Simulation summary

compound & symmetry & system & functional & density of states within about 0.4 eV of the Fermi level [states/eV per atom] \\
\hline
Ta3NbCo12 & P-6m2 & neutral Ta-on-Co antisite (next to 8 Co, 1 Nb and 3 Ta), 48-atom cell & r²SCAN+rVV10 & 0.832 \\